Computed values

With hybrid DFT (HSE06), we obtain for Br on O's site in Pb2ZrTiO6 (R3m) (on the 9b site with 1 Ti + 1 Zr neighbours at a mean 2.05 Å) (remark: this charge state isn't settled) a shortest Br–Ti bond length, q = +1 of 2.44 angstrom, a bromine displacement from the lattice site in the +1 charge state of 0.35 angstrom, a shortest Br–Ti bond length, q = 0 of 2.40 angstrom and a bromine displacement from the lattice site in the 0 charge state of 0.36 angstrom.